Calculated properties

AgCuHgGeS4 (No. 82) by HSE => ΔEf -0.4 eV per atom